{"compound": "MoScGe", "space_group": "Pnma", "method": "Meep, on r2SCAN", "extinction ratio of the wire-grid polariser at a wavelength of 365 nm [dB]": 32.0, "wire-grid transmittance T at λ = 365 nm [%]": 65}
{"compound": "orthorhombic SnSrO₃", "space_group": "Pnma", "method": "r2SCAN", "density [g/cm³]": 6.37, "energy relative to competing phases [meV/atom]": -39, "E_coh [eV atom⁻¹]": 5.20, "measured": "density = 6.56 g/cm³ (orthorhombic, powder, X-ray density)"}
{"compound": "RbSb", "space_group": "P2₁2₁2₁", "method": "HSE06", "magnetization M [μB per atom]": 0.0}
{"compound": "Sc₂TeO₆", "space_group": "P321", "method": "HSE06", "magnetization M [μB per atom]": 0.0}
{"compound": "ZrY₃N₄", "space_group": "C2/m", "method": "r2SCAN", "electrical resistivity at 300 K [μΩ-cm]": 17}
{"compound": "Pd₄CaGe₂", "space_group": "P4₂/mnm", "method": "r2SCAN", "ΔH_f [eV atom⁻¹]": -0.7}
{"compound": "Ti3WN4", "space_group": "Pm-3m", "method": "r2SCAN, with independent particles", "film extinction coefficient at 193 nm": 1.73, "193 nm refractive index (RI) of the film": 2.43}
{"compound": "AlGeO₃", "space_group": "P-31m", "system": "(11-24) face", "method": "r2SCAN", "specific surface energy [J/m^2]": 1.6}